- NO on a GaN(0001) slab with OH on three out of four top Ga atoms and H₂O on the others, coverage 0.95 per nm², intact: r²SCAN+rVV10 (remark: the slab has an unscreened polarization field; the surface is metastable, as it has a lower form) shortest hydrogen bond (O-H···N, from the surface's H to the acceptor) 2.11 Å, largest change in N-O bond length on adsorption 0.001 Å